Computed values

Within PBEsol on rescaled r2SCAN geometries, the V_C–P complex in TiC (titanium monocarbide) [Fm-3m] (remark: not checked against measurements; the lowest interstitial has a host atom off its site, which may take a high barrier to reach; in the undisturbed crystal it would dissolve less, bind to vacancies more strongly and perhaps move faster) is found to have a log₁₀(N_vac/N_host) for a trapped P fraction of 0.5 at T = 100 °C of -46.7, a log₁₀(N_vac/N_host) for a trapped P fraction of 0.5 at T = 400 °C of -25.4 and a log₁₀(N_vac/N_host) for a trapped P fraction of 0.5 at T = 800 °C of -15.5.